crystal, space group, system, theory, remark, result
AgCdI3, #12, -, HSE06+D3(BJ), without LO-TO splitting, top optical phonon 156 cm-1
SnBrI3, #4, at 1 gigapascals, rVV10, -, calculated band gap 1.20 eV